Simulation summary

Within r²SCAN+rVV10, monoclinic ScCe$_2$K$_3$Se$_6$ (C2/m, no. 12) is found to have a main component V$_{zz}$ of the EFG tensor at Sc of 0.057 ×10²¹ V/m², a (V$_{xx}$ − V$_{yy}$)/V$_{zz}$ at the Sc site of 0.35, a size of the Sc NMR quadrupolar coupling C$_Q$ of 0.303 MHz and a highest nuclear quadrupole resonance frequency of scandium of 0.064 MHz.

Ca2CoIr3 (R-3m) was studied in r2SCAN meta-GGA, where its main component V$_{zz}$ of the EFG tensor at Ca equals -0.53 ×10²¹ V/m², its (V$_{xx}$ − V$_{yy}$)/V$_{zz}$ at the Ca site equals 0.00, its size of the Ca NMR quadrupolar coupling C$_Q$ equals 0.524 MHz, its highest nuclear quadrupole resonance frequency of calcium equals 0.112 MHz, its main component V$_{zz}$ of the EFG tensor at Co equals -6.17 ×10²¹ V/m² and its (V$_{xx}$ − V$_{yy}$)/V$_{zz}$ at the Co site equals 0.00.

tetragonal MnTl$_2$Br$_4$Cl (P4/mmm, no. 123) was studied in r²SCAN+U+rVV10, where its main component V$_{zz}$ of the EFG tensor at Cl equals 15.6 ×10²¹ V/m², its (V$_{xx}$ − V$_{yy}$)/V$_{zz}$ at the Cl site equals 0.00, its size of the Cl NMR quadrupolar coupling C$_Q$ equals 30.9 MHz and its highest nuclear quadrupole resonance frequency of chlorine equals 15.4 MHz.

Within r2SCAN meta-GGA, tetragonal CaAgCs$_2$F$_6$ (P4/mmm, no. 123) is found to have a main component V$_{zz}$ of the EFG tensor at Ca of 1.49 ×10²¹ V/m², a (V$_{xx}$ − V$_{yy}$)/V$_{zz}$ at the Ca site of 0.00, a size of the Ca NMR quadrupolar coupling C$_Q$ of 1.47 MHz and a highest nuclear quadrupole resonance frequency of calcium of 0.315 MHz.

orthorhombic CdSr$_2$P$_2$ (Cmc2$_1$, no. 36) was studied in r²SCAN+rVV10, where its main component V$_{zz}$ of the EFG tensor at Cd equals 5.70 ×10²¹ V/m² and its (V$_{xx}$ − V$_{yy}$)/V$_{zz}$ at the Cd site equals 0.91.

tetragonal Zn$_2$Tl$_2$RbF$_7$ (I4/mmm, no. 139) was studied in r2SCAN meta-GGA, where its main component V$_{zz}$ of the EFG tensor at Zn equals -1.72 ×10²¹ V/m², its (V$_{xx}$ − V$_{yy}$)/V$_{zz}$ at the Zn site equals 0.00, its size of the Zn NMR quadrupolar coupling C$_Q$ equals 5.07 MHz and its highest nuclear quadrupole resonance frequency of zinc equals 1.52 MHz.

monoclinic ThK$_2$Br$_6$ (P2$_1$/c, no. 14) was studied in r²SCAN+rVV10, where its main component V$_{zz}$ of the EFG tensor at K equals -0.57 ×10²¹ V/m², its (V$_{xx}$ − V$_{yy}$)/V$_{zz}$ at the K site equals 0.26, its size of the K NMR quadrupolar coupling C$_Q$ equals 0.834 MHz, its highest nuclear quadrupole resonance frequency of potassium equals 0.421 MHz, its main component V$_{zz}$ of the EFG tensor at Th equals 4.83 ×10²¹ V/m² and its (V$_{xx}$ − V$_{yy}$)/V$_{zz}$ at the Th site equals 0.55.

Within r2SCAN meta-GGA, tetragonal ZnRhNi$_2$C (P4/mmm, no. 123) is found to have a main component V$_{zz}$ of the EFG tensor at Zn of 3.16 ×10²¹ V/m², a (V$_{xx}$ − V$_{yy}$)/V$_{zz}$ at the Zn site of 0.00, a size of the Zn NMR quadrupolar coupling C$_Q$ of 9.33 MHz, a highest nuclear quadrupole resonance frequency of zinc of 2.80 MHz and a main component V$_{zz}$ of the EFG tensor at C of 0.01 ×10²¹ V/m².

monoclinic Nb$_7$LiO$_{12}$ (P2$_1$/c, no. 14) was studied in r2SCAN meta-GGA, where its main component V$_{zz}$ of the EFG tensor at Li equals 0.22 ×10²¹ V/m², its (V$_{xx}$ − V$_{yy}$)/V$_{zz}$ at the Li site equals 0.13, its size of the Li NMR quadrupolar coupling C$_Q$ equals 0.215 MHz and its highest nuclear quadrupole resonance frequency of lithium equals 0.108 MHz.

monoclinic Ti$_2$MnMg$_2$S$_6$ (C2/m, no. 12) was studied in r2SCAN meta-GGA, where its main component V$_{zz}$ of the EFG tensor at Mg equals -0.12 ×10²¹ V/m², its (V$_{xx}$ − V$_{yy}$)/V$_{zz}$ at the Mg site equals 0.45, its size of the Mg NMR quadrupolar coupling C$_Q$ equals 0.578 MHz, its highest nuclear quadrupole resonance frequency of magnesium equals 0.167 MHz, its main component V$_{zz}$ of the EFG tensor at Mn equals -2.06 ×10²¹ V/m² and its (V$_{xx}$ − V$_{yy}$)/V$_{zz}$ at the Mn site equals 0.21.

Within r²SCAN+rVV10, BaTe2 (Pnma) is found to have a main component V$_{zz}$ of the EFG tensor at Ba of -2.33 ×10²¹ V/m², a (V$_{xx}$ − V$_{yy}$)/V$_{zz}$ at the Ba site of 0.28, a size of the Ba NMR quadrupolar coupling C$_Q$ of 13.3 MHz and a highest nuclear quadrupole resonance frequency of barium of 6.72 MHz.

tetragonal ZnNaK$_2$H$_5$ (I4/mcm, no. 140) was studied in r2SCAN meta-GGA, where its main component V$_{zz}$ of the EFG tensor at K equals -0.93 ×10²¹ V/m², its (V$_{xx}$ − V$_{yy}$)/V$_{zz}$ at the K site equals 0.98, its size of the K NMR quadrupolar coupling C$_Q$ equals 1.35 MHz, its highest nuclear quadrupole resonance frequency of potassium equals 0.777 MHz, its main component V$_{zz}$ of the EFG tensor at Na equals -0.97 ×10²¹ V/m² and its (V$_{xx}$ − V$_{yy}$)/V$_{zz}$ at the Na site equals 0.00.

tetragonal Zr$_2$Ba$_2$O$_5$ (P4/mmm, no. 123) was studied in r2SCAN meta-GGA, where its main component V$_{zz}$ of the EFG tensor at Zr equals 9.42 ×10²¹ V/m², its (V$_{xx}$ − V$_{yy}$)/V$_{zz}$ at the Zr site equals 0.00, its size of the Zr NMR quadrupolar coupling C$_Q$ equals 40.1 MHz and its highest nuclear quadrupole resonance frequency of zirconium equals 12.0 MHz.

Within r2SCAN meta-GGA, delafossite AgLuO$_2$ is found to have a main component V$_{zz}$ of the EFG tensor at O of 5.71 ×10²¹ V/m², a (V$_{xx}$ − V$_{yy}$)/V$_{zz}$ at the O site of 0.00, a size of the O NMR quadrupolar coupling C$_Q$ of 3.53 MHz and a highest nuclear quadrupole resonance frequency of oxygen of 1.06 MHz.

Ba2Au4Sn3Bi (P-4m2) was studied in r2SCAN meta-GGA, where its main component V$_{zz}$ of the EFG tensor at Ba equals 2.26 ×10²¹ V/m², its (V$_{xx}$ − V$_{yy}$)/V$_{zz}$ at the Ba site equals 0.68, its size of the Ba NMR quadrupolar coupling C$_Q$ equals 12.9 MHz, its highest nuclear quadrupole resonance frequency of barium equals 6.93 MHz, its main component V$_{zz}$ of the EFG tensor at Bi equals -38.6 ×10²¹ V/m² and its (V$_{xx}$ − V$_{yy}$)/V$_{zz}$ at the Bi site equals 0.00.

monoclinic TiC$_5$H$_5$Cl$_3$ (P2$_1$/m, no. 11) was studied in r²SCAN+rVV10, where its main component V$_{zz}$ of the EFG tensor at Ti equals -0.22 ×10²¹ V/m², its (V$_{xx}$ − V$_{yy}$)/V$_{zz}$ at the Ti site equals 0.56, its size of the Ti NMR quadrupolar coupling C$_Q$ equals 1.33 MHz and its highest nuclear quadrupole resonance frequency of titanium equals 0.276 MHz.